First-principles data

B2 ScAg (No. 221); r²SCAN; DOS within ~0.4 eV of E$_{F}$ 0.836 states/eV per atom
L12 CuPd$_{3}$; GGA-PBE; DOS within ~0.4 eV of E$_{F}$ 0.972 states/eV per atom; shear modulus (VRH average) 50.31 GPa; E$_{Hill}$ 136.7 GPa; highest Gamma-point phonon wavenumber of the calculated cell 218.8 cm-1; direction-averaged Drude plasma frequency 6.535 eV; mean ρ$_{0}$ × λ over crystal directions 6.189 10⁻¹⁶ Ω m²
tungsten molybdenum carbide (WMoC$_{2}$) (No. 164), O$_{C}$, substituted fraction x = 1/18; GGA-PBE; DOS within ~0.4 eV of E$_{F}$ 0.263 states/eV per atom
C54 TiSi2 (Fddd), Hf substituting for Ti, 12.5% Hf; GGA-PBE; DOS within ~0.4 eV of E$_{F}$ 0.357 states/eV per atom